Simulation summary

## single Ru atom adsorbed on the Cu(100) surface at 1/4 ML I coverage
RPBE results
remark: the same calculation in r2SCAN+rVV10 missed its lab check on metal adatoms; the added element's arrangement is assumed
energy of adsorption from the free atom (negative for stable adsorption): -3.429 eV

## single adatom of Co on Ru(0001) with one quarter of its top-layer sites taken by Al
PBEsol results
remark: the same calculation in r2SCAN+rVV10 missed its lab check on metal adatoms; the added element's arrangement is assumed
energy of adsorption from the free atom (negative for stable adsorption): -4.753 eV

## Ni monomer on W(100)
r2SCAN+rVV10 results
remark: this method missed its lab check on metal adatoms; the program warned about an electronic state; the slab's magnetism may be an artefact
energy of adsorption from the free atom (negative for stable adsorption): -5.098 eV